Simulation summary

LaTlSe2 (R-3m), temperature: 600, bands: hse06, carriers: holes, doping: 19 by strained cells' stresses (r²SCAN+rVV10) => longitudinal elastic stiffness given to AMSET 70 GPa
FePrLaN2 (Pnma), (001) facet by DFT (r2SCAN) => work function φ 1.9 eV
osarsite (OsAsS) (P21/c), temperature: 300 by hybrid DFT (HSE06) => largest principal value of the lattice thermal conductivity tensor at room temperature (HSE06, phonon BTE) 55.49 W m⁻¹ K⁻¹, average isotopically pure lattice thermal conductivity at room temperature (BTE, HSE06) 49.28 W m⁻¹ K⁻¹, Γ_4ph/Γ_total of heat-carrying modes (300 K, BTE, HSE06) 1.4 %, mean free path above which phonons carry half of the heat at room temperature (Boltzmann transport, HSE06) 172.3 nm, aa component of the lattice thermal conductivity tensor at room temperature (phonon Boltzmann equation, DFT-HSE06) 47.06 W m⁻¹ K⁻¹, κ_ph,b (300 K, HSE06 BTE) 43.00 W m⁻¹ K⁻¹
Zr3C2Cl2 (P-3m1), partner: Cu(111), face: (0 0 1) by a learned potential, on a structure that it relaxed and DFT didn't => work of adhesion to Cu(111) from a machine-learning potential (structure relaxed with the potential, not with DFT) 0.34 J/m^2, wetting ratio with Cu(111) from a machine-learned potential (structure relaxed with that potential, not with DFT) 0.10